First-principles data

clean (001)-oriented C54 TiSi2 surface, surface Ti atom (bonded to 8 Si, and to Br of the adsorbate; level with the adsorbate-free surface's top heavy atom) beside intact adsorbed HBr, coverage 0.64 per nm² by PBEsol ΔSCF on r2SCAN+rVV10 geometries (remark: its lab check passed, but had no case like this; the thin slab distorts; the surface is metastable, as it has a lower form; at best metastable, as a reacted form is lower) => Ti 2p3/2 core-level shift with respect to the substrate line 0.48 eV
TiN(111), with a full layer of O in the places of the next N, and H on one O in three, surface Ti atom (bonded to 3 O, and to O and N of the adsorbate; 0.8 Å above the adsorbate-free surface's top heavy atom) beside intact adsorbed NO, coverage 1.08 per nm² by r2SCAN ΔSCF on r2SCAN+rVV10 geometries (remark: its lab check passed, but had no case like this; an idealized termination; a bond of the surface opens) => Ti 2p3/2 core-level shift with respect to the substrate line 1.34 eV, initial-state term of ΔE_B(Ti 2p3/2) relative to the substrate line 0.61 eV, final-state (screening) contribution to the Ti 2p3/2 binding energy shift from the substrate line 0.73 eV